DFT results

formula & case & theory & remark & relative energy of the final state (zero = neutral passivated site alone + HCl gas) [eV] \\
\hline
Ga dangling-bond centre with two As and one O neighbours near the interface of Al2O3 and cation-terminated In0.5Ga0.5As(001) & 0.5 Å into the In0.5Ga0.5As from interface 1, the upper cation-terminated (001) face of In0.5Ga0.5As against Al2O3, total charge 0, reaction: among the atoms of Ga-H + HCl, a step that breaks Cl-H and forms In-Cl, Al-O and H-H & r2SCAN & one path at one site in one model; the H2 is bound to the site; the products have a lower arrangement; not checked against measurements & -0.07 \\